| Crystal | Symmetry | Case | Theory | Remark | Result |
|---|---|---|---|---|---|
| CoSi2 | Fm-3m | gallium interstitial (Ga_i) | DFT (PBEsol) | not checked against measurements | relative formation energy of Ga (most stable site = 0) under extreme Co-rich conditions, at which a native defect forms at no energy cost 1.92 eV; relative formation energy of Ga (most stable site = 0) under extreme Si-rich conditions, at which a native defect forms at no energy cost 1.83 eV; E_f − E_f,min for Ga sites at mid-range chemical potentials 1.70 eV |
| a-In-Zn-O (cation ratio In:Zn = 2:1) | - | In atom (bonded to 6 O; 3.88 Å from the defect) at an O vacancy holding two H (charge +2; as one H on metal and a hydroxyl; the missing O was bonded to 2 In and 2 Zn; nearest metals In at 2.0 Å, Zn at 2.1 Å, In at 2.7 Å, Zn at 3.3 Å and Zn at 3.4 Å) | HSE06 on r2SCAN geometries | such values missed their lab check, which had only other elements; a learned potential made the glass | ¹¹⁵In NMR quadrupolar coupling parameter C_Q 300 MHz |
| a shorted capacitor of tetragonal (P4mm) BaTiO3 (001) between V(001) electrodes | - | 17 cation planes thick, ending in BaO, bcc V strained to fit the film, abrupt single-domain model, polarity named as it started, at the interface that the polarization points away from | r2SCAN+rVV10 | not checked against measurements; the electrode is strained by up to 5.9%; the film lost most of its polarization as it relaxed | interplanar distance from the film's interfacial cation layer to the nearest electrode plane 2.59 Å; buckling of the first electrode layer 0.56 Å; σ_Bader (electrode half next to the interface) 2.21 e/nm²; ⟨q_Bader⟩ of the film's outermost O atoms -1.30 e; Δz_max of the film's O beyond its outermost cations 0.51 Å |
| AlRh | Pm-3m | substrate-free layer, 0.77 nm thick, parallel to the (111) plane, conduction along [10-1] at 300 K, 9 layers of atoms, each face ending in aluminum | RPBE on rescaled r2SCAN geometries | not checked against measurements | ballistic Landauer conductance per width 5.59 G₀/nm; Sharvin conductance per unit cross section GSh/A 0.552 ×10¹⁵ S/m²; (G_bal/A)/(G_bal/A)_bulk 1.32; conductivity ratio σ/σ_bulk assuming equal, constant relaxation times 1.21 |
| bare RuAl(110) surface | - | C atom (bonded to H, 2 C and Hf) of intact adsorbed HfCp(NMe2)3, adsorbed at a surface density of 1.00 × 10¹⁴ per cm² | r2SCAN ΔSCF on r2SCAN+rVV10 geometries | its lab check passed, but had no case like this; partly dissociated, with a bond stretched by over 18%; at best metastable, as a reacted form is lower | C 1s core-electron binding energy (CEBE) from EF on a scale anchored to one measured line 283.47 eV |
| a free-standing (110) film of 3 cation layers cut from monoclinic (P21/c) Hf0.5Zr0.5O2 | - | Hf and Zr in alternate planes, bare | LDA on r2SCAN+rVV10 geometries | not checked against measurements | polymorph energy of the bulk from which the slab was cut, measured from the monoclinic (P21/c) bulk 0.3 meV per cation |
| a-Ta2O5 | - | reaction Ta-O + NH3 → Ta-NH2 + H-O of one molecule with one Ta-O bond, scission of one 1.92 Å bond chosen for its low-energy product, with 5 O around the attacked tantalum and 2 Ta subtending 153° at the leaving oxygen | r2SCAN on r2SCAN+rVV10 geometries | barely checked against measurements; a learned potential made the glass; probably about 0.2 eV too low, to judge by coupled cluster on molecules; the search is unsure in glasses with a metal; the attacked bond doesn't fully break | energy of the activated complex relative to the free gas and the bare glass 1.22 eV; activation barrier ΔE‡ referenced to the molecule's most stable precursor state at the bond 1.71 eV |
| LuMo6S8 | R-3 | at the r2SCAN equilibrium geometry | r2SCAN + Boltzmann transport with a constant relaxation time | this method missed its lab check on Hall coefficients for a constant mean free path; so anisotropic that a polycrystal's value can lie far from the mean | ordinary low-field Hall coefficient RH for B ∥ a at 295 K (negative for electrons) 13.9 ×10⁻¹⁰ m³/C; ordinary part of the weak-field Hall coefficient at 295 K for H//c (RH < 0 if electron-like) 53.1 ×10⁻¹⁰ m³/C; direction-averaged initial slope dρ_H/dB of the ordinary Hall resistivity at 295 K (negative if electron-like) 27.0 ×10⁻¹⁰ m³/C |
| o-HfO2 | Pca2_1 | fluorine-vacancy pair (FO–VO), ground-state configuration in each charge state | hybrid DFT (HSE06) | not checked against measurements | change in charged-state formation energy at EF = VBM, q = +1, hydrostatic ΔV/V = -1.5% -36 meV; change in charged-state formation energy at EF = VBM, q = +1, hydrostatic ΔV/V = +1.5% 24 meV; ΔE_form (-2% biaxial strain, (001) plane, q = +1, EF at VBM) -30 meV; ΔE_form (+2% biaxial strain, (001) plane, q = +1, EF at VBM) -14 meV; change in defect formation energy at -1% strain under uniaxial stress along [100], charge state +1, Fermi level at the VBM 12 meV; change in defect formation energy at +1% strain under uniaxial stress along [100], charge state +1, Fermi level at the VBM -16 meV |
| wurtzite GaN alloyed with Sc at 8.33% of the cation sites | - | (0001) thin film under -3% biaxial strain, one quasirandom Ga44Sc4N48 supercell | DFT (LDA) | not checked against measurements | ε11^S (static, ⊥ c) 9.46; low-frequency dielectric constant for E ∥ c, clamped cell 10.72 |
| OH-terminated α-Al2O3(0001) with a bridging-OH coverage of 15.3 per nm² | - | reaction (O)2AlEt* + H2O → (O)2Al(OH)* + C2H6 (co-reactant's ligand exchange; following O-H* + AlEt3 → O-AlEt2* + C2H6 and then O-H* + O-AlEt2* → (O)2AlEt* + C2H6; the grafted Al is bonded to one Al, two O and one OH of the surface), lateral cell area of 1.37 nm² | r2SCAN+rVV10 | the saddle covers only a later part of the step | R(Al-O) in the transition-state geometry, new bond 1.73 Å; R(H-O) in the transition-state geometry, new bond 0.99 Å; R(H-C) in the transition-state geometry, new bond 1.45 Å; TS bond length of the shorter of the two O–H bonds that are cleaved 1.18 Å; TS bond length of the longer of the two O–H bonds that are cleaved 4.89 Å; transition-state interatomic distance of the Al–C bond broken in the reaction 2.12 Å |
| single Li atom on free-standing graphene with a one-ring six-atom hole | - | - | r2SCAN+rVV10 | this method missed its lab check | binding energy at the most stable site, relative to the free atom (positive = bound) 3.56 eV; lowest-energy-site energy with respect to bulk lithium -1.94 eV; energy at the most stable site relative to an adatom on the pristine sheet -2.18 eV |
| elementary step CO2* + * → CO* + O* on NbSi2(10-12) with Si termination | - | - | RPBE//rev-vdW-DF2 | not checked against measurements; the surface itself rearranges | reaction energy with each species adsorbed separately -1.53 eV |
| amorphous InGaZnO4 (cooled at 3 K/ps) | - | O atom (bonded to 1 Ga and 2 Zn; to 2 Ga and 2 Zn without the defect; 2.87 Å from the defect) at an O vacancy (charge +2; the missing O was bonded to 1 In, 1 Ga and 1 Zn; nearest metals Ga at 2.2 Å, In at 2.3 Å, Zn at 2.3 Å, Zn at 2.7 Å and Zn at 3.2 Å) | DFT (r2SCAN) | not checked against measurements; a learned potential made the glass; without the cell's charged background, about 0.2 eV higher per unit of positive charge; with the core hole its sign may differ | O 1s binding energy shift in the initial-state approximation, relative to the O mean in the pristine film -0.07 eV; initial-state chemical shift of the O 1s XPS binding energy from the same atom's defect-free value -0.06 eV |
| an O vacancy in amorphous In-Ga-Zn oxide (In:Ga:Zn = 1:3:6) | - | 154-atom sample no. 7 | HISS + transition-state theory with r2SCAN prefactors | a learned potential made the glass; not checked against measurements | defect diffusivity at 100 °C in charge state +2, as log10(D in cm²/s) -29.9; defect diffusivity at 200 °C in charge state +2, as log10(D in cm²/s) -24.0; defect diffusivity at 300 °C in charge state +2, as log10(D in cm²/s) -20.1; defect diffusivity at 400 °C in charge state +2, as log10(D in cm²/s) -17.4 |
| gas-phase DI process e⁻ + FeCl2(CO)2 → 2e⁻ + FeCl2(CO)⁺ + CO | - | - | PBE0-D3(BJ)//ωB97X-D3(BJ) | not checked against measurements | thermochemical onset at 0 K 10.01 eV |